Calculated properties

Crystal	Theory	Remark	Result
asymmetric 50.1° grain boundary (2 -3 0)/(-2 8 -7) (Σ39) in fluorite CoSi2	DFT (r2SCAN)	not checked against measurements; a lower structure may exist	grain boundary energy per unit area 1.4 J/m2
Σ83 (735)[11-2] symmetric tilt grain boundary in diamond-cubic Si	hybrid DFT (HSE06)	not checked against measurements	grain boundary energy per unit area 0.867 J/m2
the asymmetric 90° grain boundary (-7 -4 5)/(1 -2 1) in θ-CuAl2	RPBE	not checked against measurements	grain boundary energy per unit area 0.38 J/m2
Σ25(430)[001] symmetric tilt GB in fcc Rh	DFT-PBEsol	the same calculation in r2SCAN missed its lab check	grain boundary energy per unit area 1.545 J/m2
Σ21 (4-21)[11-2] symmetric tilt grain boundary in fcc Ir	DFT (r2SCAN)	this method missed its lab check	grain boundary energy per unit area 1.758 J/m2; excess volume per unit area 0.35 angstrom
the Σ57 (871)[-111] symmetric tilt grain boundary in fcc Al	DFT (r2SCAN)	this method missed its lab check; may depend on the cell's size	grain boundary energy per unit area 0.471 J/m2; excess volume per unit area 0.26 angstrom
Σ11 (113)[1-10] symmetric tilt grain boundary in CsCl-type NiAl	RPBE	not checked against measurements	grain boundary energy per unit area 0.952 J/m2
rutile TiO₂ STGB with boundary plane (302) and tilt axis [010]	hybrid DFT (HSE06)	not checked against measurements; may depend on the cell's size; a lower structure may exist; the boundary is a wide layer	grain boundary energy per unit area 1.118 J/m2
asymmetric 48.2° grain boundary (5 -7 1)/(-1 -1 1) (Σ15) in L12 Ni3Si	DFT-PBEsol	not checked against measurements	grain boundary energy per unit area 1.4 J/m2
(314̄1) twin boundary in hcp Re	DFT-PBEsol	the same calculation in r2SCAN missed its lab check	grain boundary energy per unit area 1.784 J/m2
Σ31 (651)[-111] symmetric tilt grain boundary in CsCl-type RhAl	DFT (r2SCAN)	not checked against measurements	grain boundary energy per unit area 1.406 J/m2; excess volume per unit area 0.33 angstrom
Σ17 (334)/[11̄0] symmetrical tilt boundary in FCC Cu	DFT (r2SCAN)	this method missed its lab check; a lower structure may exist; may depend on the cell's size	grain boundary energy per unit area 0.610 J/m2; excess volume per unit area 0.06 angstrom